HSE06 + SOC run on Ag2CaGeSe4 in I222, orthorhombic, electron transport finished: highest power factor normalised by the relaxation time at 300 K = 6.3 ×10¹⁰ W/(m K² s), highest power factor normalised by the relaxation time at 600 K = 23 ×10¹⁰ W/(m K² s), highest power factor normalised by the relaxation time at 900 K = 36 ×10¹⁰ W/(m K² s)
r²SCAN + SOC run on copper zinc silicon selenide in I-4, tetragonal, p-type carriers (remark: The undoped crystal's own electrons and holes change the coefficient by 10 μV/K or more up to 10¹⁸ per cm³ at 900 K, and the second set's often at heavier doping and lower temperature too. Those values hang on the gap, and on giving electrons and holes the same relaxation time. r2SCAN usually makes a gap too narrow. HSE06 gives these bands a gap of 1.87 eV) finished: maximum power factor divided by relaxation time at 300 K with a Seebeck coefficient magnitude of at least 100 μV/K = 15 ×10¹⁰ W/(m K² s)
HSE06 + SOC run on beryllium bromide in Ibam, orthorhombic, electron transport finished: highest power factor normalised by the relaxation time at 300 K = 9.0 ×10¹⁰ W/(m K² s), highest power factor normalised by the relaxation time at 600 K = 30 ×10¹⁰ W/(m K² s), highest power factor normalised by the relaxation time at 900 K = 53 ×10¹⁰ W/(m K² s)
HSE06 + SOC run on As in Cmce, electrons finished: maximum power factor divided by relaxation time at 300 K with a Seebeck coefficient magnitude of at least 100 μV/K = 3.4 ×10¹⁰ W/(m K² s), maximum power factor divided by relaxation time at 600 K with a Seebeck coefficient magnitude of at least 100 μV/K = 31 ×10¹⁰ W/(m K² s)
r²SCAN + SOC run on PaCs2F7 in C2/c, monoclinic, p-type carriers (remark: The holes are so heavy that they may hop rather than move in bands, which the calculation assumes) finished: highest power factor normalised by the relaxation time at 300 K = 1.6 ×10¹⁰ W/(m K² s), highest power factor normalised by the relaxation time at 600 K = 1.2 ×10¹⁰ W/(m K² s), highest power factor normalised by the relaxation time at 900 K = 1.2 ×10¹⁰ W/(m K² s)
HSE06 + SOC run on CuLaSe2 in P21/c, monoclinic, electron transport finished: maximum power factor divided by relaxation time at 300 K with a Seebeck coefficient magnitude of at least 100 μV/K = 2.9 ×10¹⁰ W/(m K² s), maximum power factor divided by relaxation time at 600 K with a Seebeck coefficient magnitude of at least 100 μV/K = 11 ×10¹⁰ W/(m K² s)
r²SCAN + SOC run on FeSi-type rhodium silicide, p-type carriers (remark: The undoped crystal's own electrons and holes change the coefficient by 10 μV/K or more up to 10²¹ per cm³ at 300 K, up to 10²¹ at 600 K and up to 10²¹ at 900 K, and the second set's often at heavier doping and lower temperature too. Those values hang on the overlap, and on giving electrons and holes the same relaxation time. HSE06 gives these bands no gap) finished: highest power factor normalised by the relaxation time at 300 K = 6.9 ×10¹⁰ W/(m K² s), highest power factor normalised by the relaxation time at 600 K = 19 ×10¹⁰ W/(m K² s), highest power factor normalised by the relaxation time at 900 K = 25 ×10¹⁰ W/(m K² s)
HSE06 + SOC run on Al(OH)2Br·2H2O in C2/c, monoclinic, p-type carriers (remark: The holes are so heavy that they may hop rather than move in bands, which the calculation assumes) finished: highest power factor normalised by the relaxation time at 300 K = 3.6 ×10¹⁰ W/(m K² s), highest power factor normalised by the relaxation time at 600 K = 4.4 ×10¹⁰ W/(m K² s), highest power factor normalised by the relaxation time at 900 K = 4.3 ×10¹⁰ W/(m K² s)
HSE06 + SOC run on Na2BaMg(PO4)2 in P-3, electrons finished: highest power factor normalised by the relaxation time at 300 K = 2.8 ×10¹⁰ W/(m K² s), highest power factor normalised by the relaxation time at 600 K = 7.9 ×10¹⁰ W/(m K² s), highest power factor normalised by the relaxation time at 900 K = 14 ×10¹⁰ W/(m K² s)
r²SCAN + SOC run on AlAsO4 in I-4, holes (remark: The holes are so heavy that they may hop rather than move in bands, which the calculation assumes) finished: highest power factor normalised by the relaxation time at 300 K = 15 ×10¹⁰ W/(m K² s), highest power factor normalised by the relaxation time at 600 K = 13 ×10¹⁰ W/(m K² s), highest power factor normalised by the relaxation time at 900 K = 12 ×10¹⁰ W/(m K² s)
r²SCAN + SOC run on YAgOTe in P4/nmm, holes finished: highest power factor normalised by the relaxation time at 300 K = 24 ×10¹⁰ W/(m K² s), highest power factor normalised by the relaxation time at 600 K = 58 ×10¹⁰ W/(m K² s), highest power factor normalised by the relaxation time at 900 K = 85 ×10¹⁰ W/(m K² s)
HSE06 + SOC run on HfTi3O8 in P-1, electrons (remark: The electrons are so heavy that they may hop rather than move in bands, which the calculation assumes) finished: highest power factor normalised by the relaxation time at 300 K = 10 ×10¹⁰ W/(m K² s), highest power factor normalised by the relaxation time at 600 K = 16 ×10¹⁰ W/(m K² s), highest power factor normalised by the relaxation time at 900 K = 17 ×10¹⁰ W/(m K² s)
r²SCAN + SOC run on strontium orthostannate in Cmce, orthorhombic, p-type carriers (remark: The holes are so heavy that they may hop rather than move in bands, which the calculation assumes) finished: highest power factor normalised by the relaxation time at 300 K = 14 ×10¹⁰ W/(m K² s), highest power factor normalised by the relaxation time at 600 K = 18 ×10¹⁰ W/(m K² s), highest power factor normalised by the relaxation time at 900 K = 19 ×10¹⁰ W/(m K² s)
r²SCAN + SOC run on Ga2GeTe in I-42d, tetragonal, p-type carriers (remark: The undoped crystal's own electrons and holes change the coefficient by 10 μV/K or more up to 10¹⁸ per cm³ at 900 K, and the second set's often at heavier doping and lower temperature too. Those values hang on the gap, and on giving electrons and holes the same relaxation time. r2SCAN usually makes a gap too narrow. HSE06 gives these bands a gap of 1.00 eV) finished: maximum power factor divided by relaxation time at 300 K with a Seebeck coefficient magnitude of at least 100 μV/K = 5.1 ×10¹⁰ W/(m K² s), maximum power factor divided by relaxation time at 600 K with a Seebeck coefficient magnitude of at least 100 μV/K = 21 ×10¹⁰ W/(m K² s), maximum power factor divided by relaxation time at 900 K with a Seebeck coefficient magnitude of at least 100 μV/K = 49 ×10¹⁰ W/(m K² s)
r²SCAN + SOC run on Al3Sr3N5 in P-1, triclinic, electron transport finished: highest power factor normalised by the relaxation time at 300 K = 2.4 ×10¹⁰ W/(m K² s), highest power factor normalised by the relaxation time at 600 K = 6.4 ×10¹⁰ W/(m K² s), highest power factor normalised by the relaxation time at 900 K = 11 ×10¹⁰ W/(m K² s)
r²SCAN + SOC run on mixed-valence perovskite AuCsBr3, p-type carriers (remark: The undoped crystal's own electrons and holes change the coefficient by 10 μV/K or more up to 10¹⁹ per cm³ at 600 K and up to 10¹⁹ at 900 K, and the second set's often at heavier doping and lower temperature too. Those values hang on the gap, and on giving electrons and holes the same relaxation time. r2SCAN usually makes a gap too narrow. HSE06 gives these bands a gap of 0.72 eV) finished: highest power factor normalised by the relaxation time at 300 K = 14 ×10¹⁰ W/(m K² s), highest power factor normalised by the relaxation time at 600 K = 36 ×10¹⁰ W/(m K² s), highest power factor normalised by the relaxation time at 900 K = 55 ×10¹⁰ W/(m K² s)